DFT results

TlLuZrS₆ (Pmmm)
functional: r2SCAN+rVV10
density: 5.44 g/cm³
energy above competing phases: 42 meV/atom
cohesive energy: 4.84 eV/atom